Calculated properties

At the r2SCAN level, VMn2NiAs2 (Pmc21) shows a D_calc of 7.17 g/cm³, a formation energy ΔE_cp relative to the most competing phases of 56 meV per atom, an atomisation energy per atom of 4.01 eV atom⁻¹ and a DOS at the Fermi level of 0.19 per eV per atom.